Computed values

| Crystal | Symmetry | Theory | Volume [Å³/atom] |
|---|---|---|---|
| MgZnSn2Te4 | Fmm2 | DFT (PBEsol) | 37.0 |